{"formula": "HfIn2N2", "sg": "P-3m1", "xc": "r2SCAN meta-GGA", "volume [Å^3/atom]": 17.3}
{"formula": "Ca7LaW7SbO32", "sg": "P-4", "case": "(101) surface", "xc": "r2SCAN meta-GGA", "surface energy per unit area [J/m2]": 0.75}
{"formula": "SrBa3Si2", "sg": "P21/m", "xc": "GGA-PBEsol", "ρ_calc [g/cm³]": 4.36, "energy above the lowest-energy combination of other phases [meV per atom]": -1, "electronic DOS g(E_F) [per eV per atom]": 0.02}
{"formula": "Sc2Mg2O5", "sg": "Pbam", "case": "H(i) center", "xc": "derived from HSE06, and from the study of a defect (r2SCAN, against HSE06's band edges, with one trapped carrier's self-interaction removed), and from the study of a defect (r2SCAN, against HSE06's band edges)", "H⁺ formation energy at the hydrogen donor level [eV]": 1.56}